{"formula": "NbAl₃", "sg": "I4/mmm", "case": "D0₂₂, [101] uniaxial-stress tension (transverse and shear stresses zero)", "xc": "DFT-r2SCAN", "shortest Nb–Al bond length at peak stress among bonds present in the unstrained crystal [Å]": 2.72, "largest separation of initially neighbouring niobium and aluminum atoms at the highest stress reached [Å]": 3.45, "smallest aluminum–aluminum separation at maximum stress between atoms that were neighbours at zero strain [Å]": 2.66, "max. Al-Al interatomic distance at max. stress (zero-strain neighbor list) [Å]": 3.33}